When Gd replacing In (Gd_{In}) in fluorite-type AuIn2 (1 of 16 replaced) is calculated with HISS (remark: doubtful), the mean density of states in a window of roughly ±0.4 eV centred on E_F is 0.284 states/eV per atom. When a neutral Ag-on-Y antisite in Y2AgGe2 [P4/mbm] (30-atom cell) is calculated with DFT (r2SCAN), the average outward movement of the atoms coordinating the defect site is 0.001 angstrom and the maximum change in position of a host atom is 0.122 angstrom. When Nb substituting for Si in Cr3Si [Pm-3n] (1 in 8) is calculated with DFT (r2SCAN), the mean density of states in a window of roughly ±0.4 eV centred on E_F is 0.703 states/eV per atom. When VW3Cr4 [P4/mmm] is calculated with SevenNet-l3i5 (machine-learned potential), the lowest zone-center optical phonon frequency (negative if imaginary) is 72.06 cm-1. We ran N12 on Cd replacing Ga (Cd_{Ga}) in Cu3GaSc2 [R-3m] (1 of 4 replaced) and found that its ΔE_sub is 1.4 eV. We ran MACE-MPA-0 (machine-learned potential) on AsNp4P3 [Im-3m] and found that its θ_D^el is 179.3 K. When S substituting for I (next to 2 In, 1 Na and 3 Rb) in Rb2NaInI4 [P2/m] (1 in 16) is calculated with hybrid DFT (HSE06), the length of lattice vector a is 8.665 angstrom, the lattice parameter b is 4.978 angstrom, the lattice constant c is 8.642 angstrom, the ⟨d⟩ from the doped site to its 6 NNs is 3.216 angstrom and the change in average atomic volume is -2.930 %. When HgS2Zn (010) [Pna2_1] (film thickness 11.9 Å) is calculated with HISS (remark: doubtful: it includes the strain energy of another functional's geometry), the E_surf is 0.3 J/m2. When the neutral Sc vacancy (V_{Sc}) (site 3 of 3) in BiInOSc4 [P2_1/m] (28-atom supercell, elemental reference states) is calculated with hybrid DFT (HSE06) (remark: doubtful: it includes the strain energy of another functional's geometry), the energy of formation is 0.5 eV. When Cu2Y3Zn4 (001) [C2/m] (film thickness 22.7 Å) is calculated with r²SCAN+SOC, the work function φ is 3.1 eV. When the (010) surface of La3Ru2Cu4 [C2/m] (4.2 Å film) is calculated with hybrid DFT (HSE06), the calculated band gap is 0.0 eV. We ran hybrid DFT (HSE06) on Zn replacing Ag (Zn_{Ag}) (site 4 of 7) in Ag13Pd3 [Amm2] (1 of 26 replaced) and found that its mean density of states in a window of roughly ±0.4 eV centred on E_F is 0.221 states/eV per atom.